DFT results

Calculations on Sn for Si in plane 1 (site 2, with 1 Ti, 2 Ge and 2 Si as neighbours) at a contact of amorphous Ti0.33(Si,Ge)0.67 on Si0.5Ge0.5, sample 2 with DFT (r2SCAN) yield a volume added by the dopant of 7.85 Å³, an energy left once the dopant is taken out of 0.00041 eV and a volume change left once the dopant is taken out, in size of 0.051 Å³. With DFT (r2SCAN), we obtain for B_Si at the a-Ti0.50Si0.50/Si contact (sample 13, plane 1, site 4, neighbours: 3 Ti, 3 Si) a volume added by the dopant of -20.0 Å³, an energy left once the dopant is taken out of -0.0092 eV and a volume change left once the dopant is taken out, in size of 11 Å³. Calculations on In_Si at the a-Ti0.50Si0.50/Si contact (sample 23, plane 1, site 1, neighbours: 1 Ti, 4 Si) with DFT (r2SCAN) yield a volume added by the dopant of 4.24 Å³, an energy left once the dopant is taken out of 0.00034 eV and a volume change left once the dopant is taken out, in size of 0.078 Å³. Calculations on aluminum incorporated on the silicon site surrounded by 3 Ti, 2 Ge and 1 Si (plane 1, site 1) in sample 3 of Si0.5Ge0.5 contacted with amorphous Ti0.62(Si,Ge)0.38 with DFT (r2SCAN) yield a volume added by the dopant of 3.81 Å³, an energy left once the dopant is taken out of 0.00046 eV and a volume change left once the dopant is taken out, in size of 0.0063 Å³. Calculations on P for Si in plane 2 (site 1, with 2 Ge and 2 Si as neighbours) at a contact of amorphous Ti0.50(Si,Ge)0.50 on Si0.5Ge0.5, sample 15 with DFT (r2SCAN) yield a volume added by the dopant of 0.0874 Å³, an energy left once the dopant is taken out of 0.00077 eV and a volume change left once the dopant is taken out, in size of 0.10 Å³. Calculations on the C_Si defect at film site 12 of Si/a-Ti0.33Si0.67 interface sample 1 (coordination environment: 4 Ti, 4 Si) with DFT (r2SCAN) yield a volume added by the dopant of -7.40 Å³, an energy left once the dopant is taken out of 0.00087 eV and a volume change left once the dopant is taken out, in size of 0.22 Å³. Calculations on the boron impurity occupying germanium site 2 in plane 3, surrounded by 4 Ge, at an amorphous Ti0.50Ge0.50 contact on germanium (sample 1) with DFT (r2SCAN) yield a volume added by the dopant of -14.2 Å³, an energy left once the dopant is taken out of 0.00037 eV and a volume change left once the dopant is taken out, in size of 0.13 Å³. With DFT (r2SCAN), we obtain for an amorphous Ti0.50Si0.50 contact on Si (sample 6) with S at void site 3 of the film, next to 1 Ti and 4 Si atoms a volume added by the dopant of 12.6 Å³, an energy left once the dopant is taken out of 0.00046 eV and a volume change left once the dopant is taken out, in size of 0.0099 Å³.